Simulation summary

With PBEsol, we obtain for YScAlIn3Te6 [C2] (C2 order with 40% unlike pairs) an average volume per atom of 30 A^3/atom.